Computed values

According to EAM (force field), TaNi5 [F-43m] (+2.4% uniaxial strain along [111]) has an E<sub>strained</sub> − E<sub>unstrained</sub> of 3.937 meV/atom and a uniaxial stress σ (positive in tension) of 4.458 GPa.